| Formula | Symmetry | System | Theory | Result |
|---|---|---|---|---|
| Na2Hg2IrO6 | C2/m | iridium-193 Mössbauer spectra | DFT-r2SCAN | ΔE_Q(Ir) -7.38 mm/s; principal EFG component V_zz at the Ir site -47.8 ×10²¹ V/m²; quadrupole asymmetry parameter for iridium 0.10 |
| Sc2IrGa3 | Fmmm | iridium-193 Mössbauer spectra | DFT-r2SCAN | ΔE_Q(Ir) 5.37 mm/s; principal EFG component V_zz at the Ir site 34.8 ×10²¹ V/m²; quadrupole asymmetry parameter for iridium 0.05 |
| KNiIrBr6 | P312 | 193Ir Mössbauer spectrum | r2SCAN+rVV10 | ΔE_Q(Ir) 0.34 mm/s; principal EFG component V_zz at the Ir site 2.22 ×10²¹ V/m²; quadrupole asymmetry parameter for iridium 0.00 |
| TiTa2Au | P4mm | gold-197 Mössbauer spectra | DFT-r2SCAN | ΔE_Q(Au) -2.33 mm/s; principal EFG component V_zz at the Au site -22.0 ×10²¹ V/m²; quadrupole asymmetry parameter for gold 0.00 |
| YSc2IrO8 | Cmmm | 193Ir Mössbauer spectrum | DFT-r2SCAN | ΔE_Q(Ir) -2.16 mm/s; principal EFG component V_zz at the Ir site -14.0 ×10²¹ V/m²; quadrupole asymmetry parameter for iridium 0.07 |
| Zr2MnAu | P4/mmm | gold-197 Mössbauer spectra | DFT-r2SCAN | ΔE_Q(Au) -2.39 mm/s; principal EFG component V_zz at the Au site -22.5 ×10²¹ V/m²; quadrupole asymmetry parameter for gold 0.00 |
| CsRb2IrCl6 | Pmmn | iridium-193 Mössbauer spectra | r2SCAN+rVV10 | ΔE_Q(Ir) 0.11 mm/s; principal EFG component V_zz at the Ir site 0.73 ×10²¹ V/m²; quadrupole asymmetry parameter for iridium 0.03 |
| Fe2Ir | Cmcm | iridium-193 Mössbauer spectra | DFT-r2SCAN | ΔE_Q(Ir) 0.25 mm/s; principal EFG component V_zz at the Ir site 1.58 ×10²¹ V/m²; quadrupole asymmetry parameter for iridium 0.45 |
| AuInS2 | P2_1 | gold-197 Mössbauer spectra | r2SCAN+rVV10 | ΔE_Q(Au) -4.88 mm/s; principal EFG component V_zz at the Au site -45.0 ×10²¹ V/m²; quadrupole asymmetry parameter for gold 0.37 |
| IrGaAl | Pnma | iridium-193 Mössbauer spectra | DFT-r2SCAN | ΔE_Q(Ir) -3.18 mm/s; principal EFG component V_zz at the Ir site -20.6 ×10²¹ V/m²; quadrupole asymmetry parameter for iridium 0.05 |
| Hf2ZrIrN | Cmcm | iridium-193 Mössbauer spectra | DFT-r2SCAN | ΔE_Q(Ir) 6.32 mm/s; principal EFG component V_zz at the Ir site 39.3 ×10²¹ V/m²; quadrupole asymmetry parameter for iridium 0.50 |
| Cs2CoAuI6 | Fmmm | gold-197 Mössbauer spectra | r2SCAN+rVV10 | ΔE_Q(Au) -1.74 mm/s; principal EFG component V_zz at the Au site -16.4 ×10²¹ V/m²; quadrupole asymmetry parameter for gold 0.12 |
| BaIrSb2 | R-3m | iridium-193 Mössbauer spectra | r2SCAN+rVV10 | ΔE_Q(Ir) 1.03 mm/s; principal EFG component V_zz at the Ir site 6.67 ×10²¹ V/m²; quadrupole asymmetry parameter for iridium 0.00 |
| Ti2Rh5Ir | Pbam | iridium-193 Mössbauer spectra | DFT-r2SCAN | ΔE_Q(Ir) -1.09 mm/s; principal EFG component V_zz at the Ir site -7.06 ×10²¹ V/m²; quadrupole asymmetry parameter for iridium 0.16 |
| SrLaAuTe2Se | Cmcm | gold-197 Mössbauer spectra | r2SCAN+rVV10 | ΔE_Q(Au) -1.00 mm/s; principal EFG component V_zz at the Au site -8.94 ×10²¹ V/m²; quadrupole asymmetry parameter for gold 0.56 |
| La5Ru2Ir | I4/mcm | iridium-193 Mössbauer spectra | DFT-r2SCAN | ΔE_Q(Ir) -1.76 mm/s; principal EFG component V_zz at the Ir site -11.4 ×10²¹ V/m²; quadrupole asymmetry parameter for iridium 0.00 |
| BaAu4Zn2 | I4/mmm | 197Au Mössbauer spectrum | DFT-r2SCAN | ΔE_Q(Au) 1.71 mm/s; principal EFG component V_zz at the Au site 15.6 ×10²¹ V/m²; quadrupole asymmetry parameter for gold 0.43 |
| BaAg2Au | R-3m | gold-197 Mössbauer spectra | DFT-r2SCAN | ΔE_Q(Au) 2.82 mm/s; principal EFG component V_zz at the Au site 26.6 ×10²¹ V/m²; quadrupole asymmetry parameter for gold 0.00 |
| NiIrGa | C2/m | iridium-193 Mössbauer spectra | DFT-r2SCAN | ΔE_Q(Ir) 2.19 mm/s; principal EFG component V_zz at the Ir site 14.0 ×10²¹ V/m²; quadrupole asymmetry parameter for iridium 0.26 |
| Ca6Pd2AuN | P2_1/c | gold-197 Mössbauer spectra | DFT-r2SCAN | ΔE_Q(Au) -0.64 mm/s; principal EFG component V_zz at the Au site -6.01 ×10²¹ V/m²; quadrupole asymmetry parameter for gold 0.15 |
| Ba2IrAuGe | P4/nmm | iridium-193 Mössbauer spectra | DFT-r2SCAN | ΔE_Q(Ir) -0.05 mm/s; principal EFG component V_zz at the Ir site -0.32 ×10²¹ V/m²; quadrupole asymmetry parameter for iridium 0.00 |
| Au2(SeO3)2(SeO4) | Cmc2_1 | gold-197 Mössbauer spectra | r2SCAN+rVV10 | ΔE_Q(Au) -0.41 mm/s; principal EFG component V_zz at the Au site -3.78 ×10²¹ V/m²; quadrupole asymmetry parameter for gold 0.38 |
| K5AuPoO2 | P4/mmm | 197Au Mössbauer spectrum | r2SCAN+rVV10 | ΔE_Q(Au) -6.23 mm/s; principal EFG component V_zz at the Au site -58.7 ×10²¹ V/m²; quadrupole asymmetry parameter for gold 0.00 |
| La3Ir2Zn9 | Immm | iridium-193 Mössbauer spectra | DFT-r2SCAN | ΔE_Q(Ir) 4.40 mm/s; principal EFG component V_zz at the Ir site 25.9 ×10²¹ V/m²; quadrupole asymmetry parameter for iridium 0.81 |